DFT results

Task: estimate the r²SCAN result for the (110) Nb$_3$S$_4$SiZr surface (I4/mcm).
Answer: work function φ 5.27 eV

Task: estimate the r2SCAN+rVV10 result for the (211) inverse perovskite OSnSr$_3$ surface.
Answer: work function φ 2.24 eV

Q: What does r²SCAN give for the (101) InO$_2$Sc$_3$ surface (Pmmn)?
A: The work function φ is 3.51 eV.

Task: estimate the r²SCAN result for the (210) surface of SrLaRu2O6 (Pmn21).
Answer: work function φ 3.78 eV